Computed values

[r²SCAN] amorphous ternary oxide containing indium and gallium in a mole ratio of 1 to 5, O atom (bonded to 2 In and 1 Ga; to 1 In and 2 Ga without the defect; 3.45 Å from the defect) at an O vacancy (charge +2; the missing O was bonded to 3 Ga; nearest metals Ga at 1.8 Å, Ga at 1.9 Å, Ga at 3.3 Å, Ga at 3.5 Å and Ga at 3.6 Å) (remark: not checked against measurements; a learned potential made the glass; includes a lasting rearrangement of the glass; without the cell's charged background, about 0.2 eV higher per unit of positive charge; with the core hole its sign may differ): initial-state O 1s binding-energy shift (relative to its element's mean in the defect-free film) = -0.34 eV, initial-state O 1s binding-energy shift (relative to the same atom without the defect) = -0.78 eV
[r²SCAN] amorphous In-Ga-Zn-O (In:Ga:Zn = 2:3:1), O atom (bonded to 2 Ga; 3.08 Å from the defect) at an O vacancy (charge +2; the missing O was bonded to 2 In, 1 Ga and 1 Zn; nearest metals In at 2.3 Å, Zn at 2.3 Å, In at 2.9 Å, Ga at 2.9 Å and Ga at 3.4 Å) (remark: not checked against measurements; a learned potential made the glass; without the cell's charged background, about 0.2 eV higher per unit of positive charge; with the core hole its sign may differ): initial-state O 1s binding-energy shift (relative to its element's mean in the defect-free film) = -0.86 eV, initial-state O 1s binding-energy shift (relative to the same atom without the defect) = -0.23 eV
[r²SCAN] amorphous ternary oxide containing gallium and zinc in a mole ratio of 2 to 1, O atom (bonded to 2 Ga and 1 Zn; 3.78 Å from the defect) at interstitial H (charge -1; as H on metal; nearest metals Ga at 1.5 Å, Ga at 3.3 Å, Zn at 3.3 Å, Ga at 3.3 Å and Ga at 3.4 Å) (remark: not checked against measurements; a learned potential made the glass; usually not the lowest form at this charge; includes a lasting rearrangement of the glass; without the cell's charged background, about 0.2 eV higher per unit of positive charge; with the core hole its sign may differ): initial-state O 1s binding-energy shift (relative to its element's mean in the defect-free film) = -0.20 eV, initial-state O 1s binding-energy shift (relative to the same atom without the defect) = -0.21 eV
[r²SCAN] amorphous Ga-Zn oxide (Ga:Zn = 1:2), O atom (bonded to 1 Ga and 2 Zn; 2.95 Å from the defect) at an O vacancy (charge 0; the missing O was bonded to 1 Ga and 2 Zn; nearest metals Zn at 1.6 Å, Zn at 1.6 Å, Ga at 1.6 Å, Zn at 3.3 Å and Zn at 3.4 Å) (remark: not checked against measurements; a learned potential made the glass; with the core hole its sign may differ): initial-state O 1s binding-energy shift (relative to its element's mean in the defect-free film) = -0.71 eV, initial-state O 1s binding-energy shift (relative to the same atom without the defect) = -0.22 eV
[r²SCAN] amorphous InGaZnO4 of low density (5.24 g/cm³), O atom (bonded to 1 In, 1 Ga and 1 Zn; 3.43 Å from the defect) at an O vacancy (charge +2; the missing O was bonded to 1 In, 1 Ga and 1 Zn; nearest metals Zn at 1.8 Å, In at 2.3 Å, Ga at 2.5 Å, Ga at 3.5 Å and In at 4.0 Å) (remark: not checked against measurements; a learned potential made the glass; includes a lasting rearrangement of the glass; without the cell's charged background, about 0.2 eV higher per unit of positive charge; with the core hole its sign may differ): initial-state O 1s binding-energy shift (relative to its element's mean in the defect-free film) = 0.36 eV, initial-state O 1s binding-energy shift (relative to the same atom without the defect) = 0.63 eV
[r²SCAN] amorphous In-Ga-Zn-O (In:Ga:Zn = 2:1:3), O atom (bonded to 2 In and 2 Zn; 3.82 Å from the defect) at interstitial H (charge -1; as a hydroxyl; nearest metals Zn at 2.5 Å, In at 2.5 Å, Zn at 2.5 Å, Zn at 2.6 Å and In at 2.7 Å) (remark: not checked against measurements; a learned potential made the glass; it may ionize in a larger cell; metals trap two of the electrons, and in HSE06 such forms are almost never as stable as charge +1; without the cell's charged background, about 0.2 eV higher per unit of positive charge; with the core hole its sign may differ): initial-state O 1s binding-energy shift (relative to its element's mean in the defect-free film) = -0.23 eV, initial-state O 1s binding-energy shift (relative to the same atom without the defect) = -0.04 eV
[r²SCAN] amorphous ternary oxide containing gallium and zinc in a mole ratio of 1 to 5, O atom (bonded to 4 Zn; 2.77 Å from the defect) at interstitial H (charge -1; as a hydroxyl; nearest metals Zn at 2.4 Å, Zn at 2.5 Å, Zn at 2.6 Å, Zn at 2.6 Å and Zn at 2.8 Å) (remark: not checked against measurements; a learned potential made the glass; it may ionize in a larger cell; metals trap two of the electrons, and in HSE06 such forms are almost never as stable as charge +1; includes a lasting rearrangement of the glass; without the cell's charged background, about 0.2 eV higher per unit of positive charge; with the core hole its sign may differ): initial-state O 1s binding-energy shift (relative to its element's mean in the defect-free film) = -0.13 eV, initial-state O 1s binding-energy shift (relative to the same atom without the defect) = -0.13 eV
[r²SCAN] amorphous In-Ga-Zn-O (In:Ga:Zn = 1:4:1), O atom (bonded to 3 Ga; 3.14 Å from the defect) at interstitial H (charge -1; as H on metal; nearest metals Zn at 1.8 Å, In at 1.9 Å, Ga at 2.9 Å, Zn at 2.9 Å and In at 3.1 Å) (remark: not checked against measurements; a learned potential made the glass; usually not the lowest form at this charge; without the cell's charged background, about 0.2 eV higher per unit of positive charge; with the core hole its sign may differ): initial-state O 1s binding-energy shift (relative to its element's mean in the defect-free film) = 0.01 eV, initial-state O 1s binding-energy shift (relative to the same atom without the defect) = 0.13 eV
[r²SCAN] amorphous In-Zn oxide (In:Zn = 2:1), O atom (bonded to 3 In and 1 Zn; 3.19 Å from the defect) at an O vacancy holding one H (charge -1; as H on metal; the missing O was bonded to 3 In; nearest metals In at 1.7 Å, In at 1.9 Å, In at 2.2 Å, In at 3.3 Å and In at 3.7 Å) (remark: not checked against measurements; a learned potential made the glass; it may ionize in a larger cell; metals trap two of the electrons, and in HSE06 such forms are almost never as stable as charge +1; without the cell's charged background, about 0.2 eV higher per unit of positive charge; with the core hole its sign may differ): initial-state O 1s binding-energy shift (relative to its element's mean in the defect-free film) = 0.38 eV, initial-state O 1s binding-energy shift (relative to the same atom without the defect) = 0.13 eV
[r²SCAN] amorphous ternary oxide containing gallium and zinc in a mole ratio of 1 to 1, O atom (bonded to 2 Ga and 1 Zn; 3.07 Å from the defect) at an O vacancy holding one H (charge +1; as H on metal; the missing O was bonded to 2 Ga and 1 Zn; nearest metals Ga at 1.8 Å, Zn at 2.0 Å, Ga at 3.1 Å, Ga at 3.5 Å and Zn at 3.6 Å) (remark: not checked against measurements; a learned potential made the glass; without the cell's charged background, about 0.2 eV higher per unit of positive charge; with the core hole its sign may differ): initial-state O 1s binding-energy shift (relative to its element's mean in the defect-free film) = 0.16 eV, initial-state O 1s binding-energy shift (relative to the same atom without the defect) = -0.02 eV
[r²SCAN] amorphous ternary oxide containing indium and gallium in a mole ratio of 2 to 1, O atom (bonded to 2 In and 2 Ga; 3.15 Å from the defect) at an O vacancy (charge 0; the missing O was bonded to 2 In and 1 Ga; nearest metals Ga at 1.5 Å, In at 1.9 Å, In at 2.4 Å, In at 3.2 Å and Ga at 3.3 Å) (remark: not checked against measurements; a learned potential made the glass; with the core hole its sign may differ): initial-state O 1s binding-energy shift (relative to its element's mean in the defect-free film) = 0.09 eV, initial-state O 1s binding-energy shift (relative to the same atom without the defect) = -0.16 eV
[r²SCAN] amorphous ternary oxide containing gallium and zinc in a mole ratio of 5 to 1, O atom (bonded to 3 Ga; 3.68 Å from the defect) at interstitial H (charge -1; as a hydroxyl; nearest metals Zn at 2.5 Å, Ga at 2.5 Å, Ga at 2.5 Å, Ga at 2.6 Å and Ga at 2.8 Å) (remark: not checked against measurements; a learned potential made the glass; metals trap two of the electrons; includes a lasting rearrangement of the glass; without the cell's charged background, about 0.2 eV higher per unit of positive charge; with the core hole its sign may differ): initial-state O 1s binding-energy shift (relative to its element's mean in the defect-free film) = -0.40 eV, initial-state O 1s binding-energy shift (relative to the same atom without the defect) = -0.18 eV